Computed values

| compound | symmetry | system | functional | remark | result | observed |
|---|---|---|---|---|---|---|
| orthorhombic Ta2NbGaN | Cmc21, no. 36 | - | PET-OMat-S (machine-learned potential) | - | transverse speed of sound in a polycrystal 2.540 km/s; elastic Debye temperature 346.1 K | - |
| orthorhombic Au8Ag3In2 | Cmmm, no. 65 | (110) surface, 14.0 Å film | DFT-HSE06 | doubtful | density of states within about 0.2 eV of the Fermi level 0.261 states/eV per atom | - |
| tetragonal V5MoMn4 | P4/mmm, no. 123 | (110) surface, 8.1 Å film | DFT-HSE06 | doubtful: it includes the strain energy of another functional's geometry | surface energy 3.48 J/m2 | - |
| MnPtCuAl | - | slab cut parallel to the (110) plane, about 11 Å thick, with Cd for the outermost Al | HISS | - | calculated band gap 0.00 eV | - |
| monoclinic NaYO2 | C2/c, no. 15 | neutral Na vacancy (site 2 of 2), 32-atom cell | DD-RSH-CAM | - | calculated widest gap near the Fermi level 4.802 eV; net spin moment of the cell 1 μB; largest spin moment on one atom 0.512 μB | - |
| rhombohedral CdSnAsSb | R3m, no. 160 | - | DFT-r2SCAN | - | energy of formation -0.12 eV/atom | - |
| rhombohedral NiSeS | R-3m, no. 166 | ultrathin sheet, 1 layer | r²SCAN+rVV10 | - | calculated band gap 0.00 eV | - |
| BaZn2AsSb | P4/nmm | (100) surface, 7.3 Å film | optB88-vdW | - | density of states within about 0.2 eV of the Fermi level 0.397 states/eV per atom | - |
| GeSiN2O | Cc | - | SCAN | - | onset of strong absorption (10 per μm) 5.763 eV; reflectance at 589 nm 9.665 %; refractive index at 589 nm 1.902; extinction coefficient at 589 nm 0.000; refractive index at 193 nm 2.428; extinction coefficient at 193 nm 0.496 | - |
| hexagonal Cu6InGa | P-6m2, no. 187 | Pd at the Cu position (site 1 of 2), 1 in 36 | r²SCAN+SOC | - | density of states within about 0.4 eV of the Fermi level 0.288 states/eV per atom | - |
| monoclinic Cu2ZnSiS2Se2 | C2, no. 5 | Cl at the S position, 10% Cl | DFT-HSE06 | doubtful | calculated widest gap near the Fermi level 1.103 eV | - |
| tetragonal MgIn2Se4 | P-42m, no. 111 | neutral Cu interstitial, 28-atom cell, from the pure elements | PET-OMat-S (machine-learned potential) | - | defect formation energy 0.09 eV | - |
| tetragonal AgSbS2 | P4mm, no. 99 | (100) surface, 11.0 Å film | DFT-HSE06 | - | calculated band gap 1.42 eV | bulk AgSbS2 (phase not stated): band gap 1.72 eV |
| monoclinic H4CoO2Br2 | C2/m, no. 12 | neutral Co-on-Br antisite defect, 27-atom cell | DFT-PBEsol | - | calculated widest gap near the Fermi level 0.260 eV; calculated gap between filled and empty levels 0.047 eV | - |
| tetragonal SrCu2O2 | I41/amd, no. 141 | P at the O position, 1 in 20 | DFT-HSE06 | - | substitution energy 3.94 eV | - |
| Ba2Ag2CoO2Se2 | I4/mmm | (100) surface, 4.0 Å film | DFT-r2SCAN | - | ionization energy 2.58 eV | - |